Computed values

We ran RPBE//r²SCAN+rVV10 on the etch step (*Ge)2(*GeBr)GeBr → the surface without it + GeBr2(g) (GeBr2 leaving, with its neighbour's Br) on Ge(100)-(2×1), with one Br on each dimer atom (1.28 nm² cell) (remark: r2SCAN+rVV10 missed its lab check on barriers; for the first to leave a perfect terrace) and found that its activation barrier is 1.90 eV, its reverse barrier (from the adsorbed products) is -0.07 eV and its overall barrier (largest rise from any state to a later one, desorption included) is 1.96 eV. We ran HSE06-D3(BJ)//r²SCAN+rVV10 on the reaction OH* + CF3COOH → O2CCF3* + H2O on amorphous SiO2 with a methylated surface, used as a model of SiOCH, having 2.8 Si-CH3 and 1.4 OH per square nanometer (in-plane cell area 1.45 nm²) (remark: r2SCAN+rVV10 missed its lab check on barriers; one patch of a glass that a learned potential made; the slab may have a lower form) and found that its activation barrier (from the adsorbed state) is 1.09 eV and its transition-state energy (relative to the separated reactants) is 0.29 eV. When the reaction Si-H* + HfCl4 → Si-Cl* + HfHCl3 on Si(100)-(2×1), with one H on each dimer atom (1.18 nm² cell) is calculated with rev-vdW-DF2//r²SCAN+rVV10 (remark: r2SCAN+rVV10 missed its lab check on barriers), the activation barrier (from the adsorbed state) is 1.11 eV and the transition-state energy (relative to the separated reactants) is 0.69 eV. When the etch step (*N)2(*NH)Si(CH3) + HF(g) → (*N)2SiF(CH3)···*NH2 (HF adding across the Si-N back bond (to *NH)) on β-Si3N4(0001) with surface group densities of 6.0 nm⁻² for NH2 and 6.0 nm⁻² for NH (A_cell = 1.50 nm²) is calculated with HSE06-D3(BJ)//r²SCAN+rVV10 (remark: r2SCAN+rVV10 missed its lab check on barriers; a higher saddle may lie on the way), the activation barrier (from the adsorbed state) is 1.53 eV, the transition-state energy (relative to the separated reactants) is 0.81 eV and the reverse barrier is 0.18 eV. When the reaction Si(nPr)(OMe)3 → Si(nPr)(OMe)2* + OMe* (with further changes of bonds; Si(nPr)(OMe)3 = trimethoxy(propyl)silane) on a-HfO2 with an OH site density of 6.7 sites/nm² (in-plane cell area 1.19 nm²) is calculated with r²SCAN+rVV10 (remark: this method missed its lab check on barriers; a lower path may exist; one patch of a glass that a learned potential made), the activation barrier (from the adsorbed state) is 0.85 eV and the transition-state energy (relative to the separated reactants) is -0.69 eV. We ran optB88-vdW//r²SCAN+rVV10 on the reaction O-H* + MoOF4 → O-MoF4(OH)* on TiN(111) with a full monolayer of O at the next-layer N lattice sites and 1/3 ML H bonded to O (in-plane cell area 0.93 nm²) (remark: r2SCAN+rVV10 missed its lab check on barriers; crowded by its periodic images; the adsorbed molecule is an ion) and found that its activation barrier (from the adsorbed state) is 0.45 eV. We ran RPBE//r²SCAN+rVV10 on the etch step (*Ge)(*GeH)(*Si)SiH + H2O(g) → (*Ge)(*GeH)(*Si)Si(OH) + H2(g) (H2O replacing H) on Si0.5Ge0.5(100)-2×1 capped with one H per dimer atom (initial bond lengths at one Si site: Si–H 1.49 Å, Si–Si 2.36 Å, Si–Ge 2.40 and 2.45 Å, cell area 1.22 nm²) (remark: r2SCAN+rVV10 missed its lab check on barriers; one random arrangement of the alloy) and found that its activation barrier (from the adsorbed state) is 1.55 eV, its transition-state energy (relative to the separated reactants) is 1.67 eV, its reverse barrier (from the adsorbed products) is 2.03 eV and its overall barrier (largest rise from any state to a later one, desorption included) is 1.67 eV. When the reaction GeH3* → GeH2* + H* (decomposition of an adsorbed fragment; the group's H moves to a surface Si atom that is three or more bonds from its site, and its Ge atom bonds to a surface P atom that is two bonds from its site) at the two atoms of one dimer (Si-GeH3 and Si-H) on otherwise clean Si(001)-2×1 with one P atom at the nearest like top-layer site not bonded to the site (in-plane supercell area 2.36 nm²) is calculated with r²SCAN+rVV10 (remark: this method missed its lab check on barriers; a bare dimer is flat rather than buckled in some state; a spin crossing wasn't calculated; a structure isn't fully relaxed), the activation barrier is 0.62 eV and the reverse barrier is 0.83 eV.